Computed values

Hf4CuAg (P4/mmm) was studied in DFT-r2SCAN, where its resistivity × MFP, worst axis equals 39.2 ×10⁻¹⁶ Ω m².

Within DFT-r2SCAN, TaNbSi (Fmmm) is found to have a resistivity × MFP, worst axis of 21.0 ×10⁻¹⁶ Ω m².